Formula, System, Functional, Remark, Impurity segregation energy at the preferred site with respect to an interstitial position in bulk Si (negative = exothermic) [eV]
interstitial H at the Σ3 (112)[1-10] symmetric tilt grain boundary in diamond-cubic Si, "charge 0e, solute coverage 1/1.45 nm⁻²", DD-PBE0, not checked against measurements, -0.58